Simulation summary

formula; space group; system; functional; remark; calculated minimum vertical band gap [eV]; measured
Sn3Ge3SeS2Te3; Cm; -; HSE06@PBE; -; 0.762; -
MgGe2SnO5; P3m1; -; optB88-vdW+U; doubtful: the gap is so narrow that the bands may be crossed or inverted; 0.294; -
Ba3NbSe9SrTa; No. 156; -; GGA-PBE; doubtful: the gap is so narrow that the bands may be crossed or inverted; 0.076; -
MgO3Si; No. 12; -; GGA-PBE; -; 4.967; MgO3Si (enstatite, Pbca): band gap = 8.8 eV (300 K, normal-incidence specular reflectance)
CaO4Rh2; No. 227; -; GGA-PBEsol; -; 1.253; -
O6Si2Ti; No. 5; -; HSE06; -; 6.125; -
Si2As2O; Cmc21; on the lattice of Si2P2O; HSE06@PBE; -; 1.438; -
wurtzite AlN; P63mc; +0.5% biaxial strain in the (10-10) plane; B3LYP; -; 5.962; unstrained AlN (P63mc): band gap = 6.1 eV (direct)
ordered Ga0.5Al0.5As0.5Sb0.5; No. 160; -; HSE06+D3(BJ); -; 1.140; -
greenockite (CdS); -; -; HSE06@PBE; -; 2.136; band gap = 2.4 eV (greenockite)
rorisite (CaFCl); P4/nmm; +3.6% biaxial strain in the (100) plane; GW (G0W0 from PBE); -; 8.334; -
ClHNa2; No. 166; +1% biaxial strain parallel to (0001); HSE06@PBE; -; 5.120; -